DFT results

When the reaction WOF4* + SiI3* → WOF3* + SiFI3* on Si-terminated tetragonal WSi2(112) is calculated with rev-vdW-DF2 (remark: further bonds break past the saddle), the stretched W-F bond length in the TS geometry (bond breaking) is 2.01 Å, the d(F–Si) at the transition state for the incipient bond is 2.19 Å, the imaginary frequency of the transition state (magnitude, rigid slab) is 186 cm^-1, the Q$_{ads}$^TS (Bader, net) is -0.48 e and the E$_{ZPE}$(TS) − E$_{ZPE}$(IS) is -0.03 eV.